First-principles data

compound & symmetry & case & functional & mean outward shift of the defect site's first shell of neighbours [Å] & largest shift of a host atom [Å] \\
\hline
Al6As5Sb & P3m1 & neutral missing As atom (site 2 of 5), 36-atom host supercell & DFT-PBE & -0.475 & 1.361 \\
BaO3Zr & Cmmm & neutral missing Zr atom, +0.8% biaxial strain in the (110) plane, 30-atom supercell & DFT-PBE & 0.149 & 0.280 \\
ordered Si0.25Ge0.75SSe & P1 & neutral missing Ge atom (site 2 of 3), 36-atom host supercell & DFT (LDA) & -0.550 & 1.948 \\
ZnSiO3 & R32 & neutral Si vacancy, 40-atom cell & DFT-PBEsol & 0.218 & 0.305 \\
AlGa3In2Sb6 & P3m1 & neutral missing In atom (site 2 of 2), 36-atom host supercell & DFT (LDA) & -0.485 & 0.515 \\
GeSe6Sn2 & P-31m & neutral missing Se atom, 27-atom host supercell & r2SCAN+D3(BJ) & 0.248 & 0.313 \\
rock-salt RbH & Fm-3m & neutral H vacancy, 32-atom cell & DFT-r2SCAN & 0.102 & 0.102 \\
CHfNZr & P4/mmm & neutral missing Zr atom, 32-atom host supercell & DFT-PBEsol & 0.070 & 0.082 \\
ordered ZnS0.5Se0.5 & P3m1 & neutral missing Zn atom (site 4 of 6), 48-atom host supercell & DFT-PBEsol & -0.079 & 0.256 \\
ordered Sc0.5In0.5N & R-3m & neutral missing N atom (next to 6 In), 32-atom host supercell & DFT-r2SCAN & 0.011 & 0.017 \\
ordered Ge0.25Si0.75 & P3m1 & neutral missing Si atom (next to 4 Si), 72-atom host supercell & DFT-r2SCAN & -0.598 & 2.281 \\
Ge2SeSnTe2 & Cm & neutral missing Te atom (site 2 of 2), 24-atom host supercell & DFT-r2SCAN & -0.468 & 2.245 \\
N5Nb2Ta2Ti & I4/mmm & neutral missing N atom (next to 2 Ta and 4 Ti), 50-atom host supercell & DFT-PBEsol & 0.062 & 0.088 \\
NbPS & Immm & neutral P vacancy, 30-atom cell & DFT-r2SCAN & -0.012 & 0.300 \\
ordered Ga0.5Al0.5Sb & R3m & neutral Ga antisite on the Sb site (next to 3 Al and 1 Ga), 28-atom host supercell & DFT-PBE & -0.162 & 0.218 \\
ClCs4P & Pmc21 & neutral Cl antisite on the P site, 24-atom host supercell & DFT-PBE & 0.107 & 0.801 \\
Hf2TiVO8 & Pm & neutral O vacancy (site 1 of 8), 24-atom cell & DFT-PBEsol & 0.023 & 0.374 \\
cubic CaO3Ti & - & neutral Ti antisite on the Ca site, 40-atom host supercell & DFT-PBEsol & -0.039 & 0.039 \\
B2 MnPd & - & neutral missing Mn atom, 32-atom host supercell & DFT-r2SCAN & -0.059 & 0.059 \\
Ta5MoN6 & P-31m & neutral Mo-on-Ta antisite (site 2 of 3), 36-atom cell & DFT-PBE & 0.014 & 0.018 \\
C5Si4Ta & P3m1 & neutral missing Ta atom, 40-atom host supercell & DFT-PBEsol & 0.077 & 0.295 \\
anatase HfO2 & I41/amd & neutral O vacancy, 30-atom cell & DFT-PBEsol & -0.010 & 0.041 \\
PbCl2-type BaCl2 & - & neutral missing Cl atom (12-fold site), 24-atom host supercell & DFT-r2SCAN & -0.055 & 0.120 \\
NTa & P-3m1 & neutral missing N atom, 36-atom host supercell & DFT-PBEsol & 0.032 & 0.034 \\